Calculated properties

clean (0001) surface of ruthenium, reaction Hf(MeCp)2Me(OMe) → C14H19HfO* + H* (by C-H scission; Hf(MeCp)2Me(OMe) = methoxo(methyl)bis(methylcyclopentadienyl)hafnium) at a full inhibitor layer of trimethoxy(propyl)silane (bound by Si(nPr)(OMe)3 → SiC6H15O3* + ½ H2; 1.9 per nm²), less one molecule per cell,, 1.57 nm² supercell, gas pressure 10 Pa | transition-state theory on rev-vdW-DF2//r²SCAN+rVV10 (remark: not checked against measurements; an unconfirmed saddle; other bonds change too; with estimated vibrations) | k_B T² d ln k/dT for the reaction from the adsorbed state at 250 °C: 0.95 eV | log10(k/s⁻¹) from the adsorbed state at 250 °C: 3.9 | log10 of the back-reaction rate constant in s⁻¹ at 250 °C: 3.2 | log10 of the reaction probability at 250 °C: -2.6
gaseous MoEtCl⁺, quartet, cation of: chloro(ethyl)molybdenum | ωB97X-D3(BJ) | r(Mo-C) (center to ligand): 2.042 Å | interatomic distance d(Mo-Cl): 2.203 Å | C–Mo–Cl angle: 114 degrees
Si in place of Hf at the 180° domain wall on (010) in polar orthorhombic (Pca21) Hf0.5Zr0.5O2, with the tetragonal pattern kept and the polar layers in register, cations ordered in planes that alternate along c, at -2% biaxial strain across the polar axis, charge 0, defect at (0, 0, 0) of the non-polar parent's cell, one defect per 53 Å² of wall | r²SCAN+rVV10 (remark: not checked against measurements) | absolute domain-to-domain energy difference of the defect: 0.002 eV
N2H4 adsorbed on Mo(110), with half a layer of O in threefold hollows (2×1), coverage 0.89 per nm², intact | vdW-DF2 | minimum N-Mo distance between adsorbate N and surface Mo: 2.40 Å
a free-standing (101) film of 6 cation layers cut from tetragonal (P42/nmc) HfO2, indexed on a 3.6 × 3.6 × 5.2 Å cell, bare, doped with 2 Dy for Hf and 1 O vacancy per 45 Å² cell, dopants in the second cation layer | LDA on r²SCAN+rVV10 geometries (remark: not checked against measurements; the doped film is only metastable) | solution energy (taking up bixbyite Dy2O3 and giving off monoclinic HfO2): -0.732 eV per Dy | Δ(E_vac,near − E_vac,far) on doping (faces near to and far from the dopants): -1.03 eV
amorphous InGaZnO4 of low density (5.24 g/cm³), O atom (bonded to 1 In and 3 Zn; 3.75 Å from the defect) at an O vacancy (charge +2; the missing O was bonded to 1 In, 1 Ga and 1 Zn; nearest metals In at 2.6 Å, Zn at 2.9 Å and Zn at 3.4 Å) | DFT (r2SCAN) (remark: not checked against measurements; a learned potential made the glass; includes a lasting rearrangement of the glass; without the cell's charged background, about 0.2 eV higher per unit of positive charge; with the core hole its sign may differ) | initial-state O 1s core-level binding energy shift relative to the O average in the defect-free film: 0.16 eV | O 1s BE shift (initial state only, same atom, defective minus pristine): 0.06 eV
reaction Ta((CH3)3CN)(N(CH3)2)3(NH)* + H* → Ta((CH3)3CN)(N(CH3)2)2(NH)* + HN(CH3)2* on N-terminated ε-TaN(10-11) | harmonic transition-state theory on r²SCAN+rVV10//rev-vdW-DF2 (remark: the same calculation in rev-vdW-DF2 missed its lab check on barriers; a much lower path may exist) | base-10 logarithm of the per-site forward rate constant in s⁻¹ at 200 °C and unit coverages: -14.8 | base-10 logarithm of the per-site forward rate constant in s⁻¹ at 300 °C and unit coverages: -9.8 | base-10 logarithm of the per-site forward rate constant in s⁻¹ at 400 °C and unit coverages: -6.3 | log10 of the backward rate constant in site⁻¹ s⁻¹ at 300 °C and unit coverages: -14.9
reaction CH3F(g) + e⁻ → CH2F⁺(g) + H(g) + 2e⁻ | PBE0-D3(BJ)//ωB97X-D3(BJ) | thermochemical threshold E_th(0 K): 13.28 eV
amorphous In-Ga-Zn-O (In:Ga:Zn = 3:1:2), In atom (bonded to 5 O; 3.02 Å from the defect) at an O vacancy holding two H (charge +2; as one H on metal and a hydroxyl; the missing O was bonded to 4 In; nearest metals In at 2.0 Å, In at 2.2 Å, In at 2.3 Å, In at 2.5 Å and Ga at 3.5 Å) | DFT (r2SCAN) (remark: not checked against measurements; a learned potential made the glass; includes a lasting rearrangement of the glass; without the cell's charged background, about 0.2 eV higher per unit of positive charge; with the core hole its sign may differ) | initial-state In 1s core-level binding energy shift relative to the In average in the defect-free film: 0.41 eV | In 1s BE shift (initial state only, same atom, defective minus pristine): 0.17 eV
aqueous conversion of [Cd(H2O2)(OH)2(H2O)2] (distorted square pyramidal, singlet, ligand bound by 1 OH, protonated at O and coordinated O) to [Cd(HO2)(OH)(H2O)2] (tetrahedral, singlet, ligand bound by 1 O, protonated at O), balanced by liquid water; ligand, in any protonation state: peroxide | ωB97M-V/SMD//B3LYP-D4 with no outer waters (remark: not checked against measurements) | standard Gibbs energy change at 25 °C: 1.3 kJ mol⁻¹
transition state 2 for aqueous-phase rupture of the Ge–Si bond by F⁻ in a GeH(SiH3)(OH)-SiH3 cluster representing SiGe, 3 further explicit waters, etchant at 1 mol/L, direct path with no adduct; at this point: H transfer | B3LYP-D4/C-PCM | Ge(central)–Si(leaving) bond length: 4.139 Å | imag. freq. (abs. value): 1066 1/cm
dielectric stack of HfO2 on nitrided SiO2 on the (001) surface of silicon, Si atom (bonded to 4 O at 1.59 to 1.67 Å; 1.9 Å into the amorphous SiO2 from the SiO2/HfO2 interface nearest the channel's upper face) in a stack | PBEsol ΔSCF on HSE06 geometries (remark: atoms' shifts narrowly missed their lab check; one small model of the interface; the frozen core made Si's shifts 12% too large in test molecules; includes this model's interface dipole) | silicon 2p binding energy minus its average over the interior of the Si layer: 3.33 eV | Si 2p BE shift due to initial-state effects, relative to the average BE inside the Si: 1.37 eV | screening contribution to the Si 2p binding energy shift relative to the average in the interior of the Si layer: 1.96 eV
amorphous In-Ga oxide (In:Ga = 1:1), In atom (bonded to 5 O; 2.65 Å from the defect) at an O vacancy holding two H (charge 0; as two H on metals; the missing O was bonded to 1 In and 2 Ga; nearest metals Ga at 1.9 Å, Ga at 2.0 Å, In at 2.2 Å, In at 3.5 Å and Ga at 3.7 Å) | LAK on r²SCAN geometries (remark: such values missed their lab check, which had only other elements; a learned potential made the glass; the sign means little, as η is near 1) | C_Q (e²qQ/h) of ¹¹⁵In: 291 MHz
reaction Rh(EtCp)(chd)* + O* → Rh(chd)* + cyclo[C(CH2CH3)(O)CHCHCHCH]* on Rh(111), chd: 1,3-cyclohexadiene | harmonic transition-state theory on optB88-vdW//rev-vdW-DF2 (remark: the same calculation in rev-vdW-DF2 missed its lab check on barriers; the path may rise further; a lower path, on which other bonds change too, may exist; only an estimate, as no saddle converged) | base-10 logarithm of the per-site forward rate constant in s⁻¹ at 200 °C and unit coverages: 4.2 | base-10 logarithm of the per-site forward rate constant in s⁻¹ at 300 °C and unit coverages: 5.6 | base-10 logarithm of the per-site forward rate constant in s⁻¹ at 400 °C and unit coverages: 6.6 | log10 of the backward rate constant in site⁻¹ s⁻¹ at 300 °C and unit coverages: -3.1
anatase TiO2, point defect Pd_i | hybrid DFT (HSE06) (remark: a lower state may be missing; less sure for a partly filled d or f shell; the host's gap is unsure; this method missed its lab check) | (4+/2+) defect level above the top of the valence band: 1.40 eV | (4+/2+) defect level below the bottom of the conduction band: 2.28 eV | (2+/+) defect level above the top of the valence band: 3.09 eV | (2+/+) defect level below the bottom of the conduction band: 0.59 eV | (+/0) defect level above the top of the valence band: 3.59 eV | donor ionization energy (+/0): 0.09 eV
gas-phase ion-pair formation e⁻ + InH2(NHMe) → InH(NHMe)⁺ + H⁻ + e⁻ | PBE0-D3(BJ)//ωB97X-D3(BJ) (remark: not checked against measurements) | thermochemical threshold E_th(0 K): 8.89 eV
fcc Au, r2SCAN-optimized geometry | r²SCAN with spin–orbit coupling + Boltzmann transport with a constant mean free path (remark: not checked against measurements) | three-axis average of the transverse orbital MR at a field-mean free path product of 100 T nm: 0.043 % | three-axis average of the transverse orbital MR at a field-mean free path product of 1000 T nm: 2.7 % | orbital LMR at B × MFP = 100 T nm (mean of three axes): 0.083 % | orbital LMR at B × MFP = 1000 T nm (mean of three axes): 5.3 %
a-SiC:H (42 at.% H, Si40C44H60), reaction Si-CH3 + NH3 → Si-NH2 + CH4 of one molecule with one Si-CH3 bond, at a representative 1.89 Å Si–C bond, with the attacked Si coordinated by 4 C, and the leaving C by 3 H and 1 Si at 104°, 109° and 122° to that bond | rev-vdW-DF2 on r²SCAN+rVV10 geometries (remark: barely checked against measurements; the glass is a bond-switching model; probably about 0.2 eV too low, to judge by coupled cluster on molecules) | ΔE‡ (relative to the separated gas molecule and glass): 2.38 eV | barrier height from the molecule's lowest-energy configuration adjacent to the bond: 2.68 eV
MgCuSn (space group F-43m) | r²SCAN with spin–orbit coupling (remark: not checked against measurements) | S_F, summed over both spins: 28.1 Å⁻² | ⟨v_F⟩: 10.8 ×10⁵ m/s | density of states at the Fermi level: 0.329 states/(eV atom)
gas-phase reaction GeHF3 → GeHF2 + F | a collision-limit estimate on r²SCAN-D4//PBE0-D3(BJ) (remark: not checked against measurements) | log10 of an upper bound on the high-pressure rate constant in s⁻¹ at 200 °C: -39.9 | log10 of an upper bound on the high-pressure rate constant in s⁻¹ at 300 °C: -29.9 | log10 of an upper bound on the high-pressure rate constant in s⁻¹ at 400 °C: -22.8
3C-SiC (space group F-43m), point defect Li_i, 1E20 defects/cc, defect charge +1, free-carrier scattering off | PBEsol (partly with r²SCAN force constants) + T-matrix and Boltzmann transport (remark: the same calculation in r2SCAN missed its lab check on dopants that give free carriers; the defect's scattering is probably a little low) | ⟨τ_ph-def⁻¹⟩ at 2 THz: 0.048 ns⁻¹ | ⟨τ_ph-def⁻¹⟩ at 3 THz: 0.27 ns⁻¹ | ⟨τ_ph-def⁻¹⟩ at 4 THz: 0.93 ns⁻¹ | ⟨τ_ph-def⁻¹⟩ at 6 THz: 5.0 ns⁻¹ | ⟨τ_ph-def⁻¹⟩ at 8 THz: 27 ns⁻¹ | ⟨τ_ph-def⁻¹⟩ at 12 THz: 55 ns⁻¹
SnCl4 on bare alpha-Al2O3(0001), molecular adsorption, coverage 0.73 nm⁻² | r²SCAN+rVV10 (remark: partly dissociated, with a bond stretched by over 18%; at best metastable, as a reacted form is lower in r2SCAN+rVV10) | E_def(surface): 2.55 eV | ΔE_def of the adsorbate: 4.11 eV | interaction energy (E_int) of the distorted fragments, adsorbate and surface: -9.30 eV | non-local van der Waals contribution to the adsorption energy: -0.58 eV | ΔE_ZPE on adsorption: 0.03 eV | highest adsorbate harmonic frequency: 467 1/cm
a free-standing (100) film of 6 cation layers cut from non-polar orthorhombic (Pbcn) HfO2, indexed on a 4.9 × 5.7 × 5.2 Å cell, with 1 HF taken up on each face per 30 Å² cell | PBEsol on r²SCAN+rVV10 geometries (remark: not checked against measurements; sensitive to the arrangement of H) | absolute difference in E_vac between the top and bottom surfaces: 0.01 eV
wurtzite GaN with Mg on 2.08% of the cation sites and O on 2.08% of the anion sites, zero pressure, single Ga47MgN47O SQS realization, uniform (no nucleation or domain walls) switching through the layered hexagonal structure | r²SCAN+rVV10 (remark: not checked against measurements) | polarization reversal barrier: 467.9 meV per formula unit | end-point energy difference of the switching path (final minus initial) at fixed dopant arrangement: 0.0 meV per formula unit
AlF* + H* → Al* + HF* on the W(110) surface | RPBE//rev-vdW-DF2 (remark: the top lies below the separated reactants or products) | energy barrier measured from the isolated adsorbed reactants: 2.46 eV
a-GaZnO (Ga:Zn = 5:1), O atom (bonded to 3 Ga; 3.01 Å from the defect) at an O vacancy holding two H (charge +2; as one H on metal and a hydroxyl; the missing O was bonded to 2 Ga and 2 Zn; nearest metals Ga at 1.8 Å, Zn at 2.2 Å, Ga at 2.3 Å, Zn at 2.5 Å and Ga at 3.2 Å) | LAK on r²SCAN geometries (remark: such values missed their lab check; a learned potential made the glass) | NQCC C_Q for ¹⁷O: 5.60 MHz
low quartz (SiO2), Ge_Si–O_i pair, charge +1, spin 1/2, about C1 symmetry, nucleus: O with 1 O at 1.31 Å and 1 Si at 1.76 Å, part of the defect, 1.31 Å from the atom with the most spin | hybrid DFT (HSE06) | p-orbital spin population in the atom's PAW sphere: 0.375 electrons
perovskite compound CaTiO3, (001) film clamped to the lattice of SrVO3, space group P21/m, pseudocubic axes a ≤ b, single domain at 0 K and fixed strain | r²SCAN+rVV10 with PBEsol's Born charges and ε∞ (remark: this method missed its lab check; functionals disagree over twofold along one direction; r2SCAN+rVV10 overestimates undoped CaTiO3's permittivity) | mean static dielectric constant ε_0: 790 | out-of-plane ε(0): 382 | static ε_r (E ∥ a): 840 | static permittivity ε_b: 1150 | static permittivity ε_c: 380
wurtzite GaN, point defect Pt_Ga, charge 0, spin 3/2, about C3v symmetry, nucleus: Pt with 4 N at 2.09 to 2.10 Å, part of the defect and with the most spin | PBEsol on HSE06 geometries (remark: transition-metal guests' couplings missed their lab check; the orbital term is left out, and may be large) | anisotropic ¹⁹⁵Pt hyperfine coupling constant b (A∥ = a + 2b): 3.12 MHz
SiH overlayer on C54 TiSi2(131) (mixed Si/Ti termination, a < b < c), A = 1.11 nm² | r²SCAN+rVV10//rev-vdW-DF2 (remark: not checked against measurements) | E_f per adsorbate at 0.9 nm⁻² (average, referenced to SiH4(g) and H2(g)): -1.01 eV | E_f per adsorbate at 2.7 nm⁻² (average, referenced to SiH4(g) and H2(g)): -0.99 eV | E_f per adsorbate at 5.4 nm⁻² (average, referenced to SiH4(g) and H2(g)): -0.75 eV | E_f per adsorbate at 8.1 nm⁻² (average, referenced to SiH4(g) and H2(g)): -0.61 eV | E_f per adsorbate at 13.6 nm⁻² (average, referenced to SiH4(g) and H2(g)): -0.30 eV | E_f per adsorbate at 16.3 nm⁻² (average, referenced to SiH4(g) and H2(g)): -0.07 eV
AsH(CF3) + H⁺ + 2e⁻ channel in the electron ionization of gas-phase AsH2(CF3) | r²SCAN-D4//ωB97X-D3(BJ) (remark: not checked against measurements) | thermochemical threshold E_th(0 K): 16.67 eV
amorphous Si3N4 with 4.3 NH2 and 4.3 NH per nm², reaction RuO4 → RuO4* (in which the surface's Si-N bond parts) at a full inhibitor layer of CF3COOH (bound by CF3COOH + NH2* → C2O2F3* + NH3; 3.4 per nm²), less one molecule per cell,, 1.16 nm² cell, gas at 10 Pa | transition-state theory on optB88-vdW//r²SCAN+rVV10 (remark: not checked against measurements; a lower path may exist; a structure isn't fully relaxed; from a constrained structure, not a true saddle; its edge-sharing tetrahedra may be unusually reactive; one patch of a glass that a learned potential made; the final products' energy is unknown; the slab has a lower form; with estimated vibrations) | log10 of net reaction events per site per second at 150 °C, disregarding competing reactions: -49.2 | log10 of net reaction events per site per second at 250 °C, disregarding competing reactions: -39.7 | log10 of net reaction events per site per second at 350 °C, disregarding competing reactions: -33.1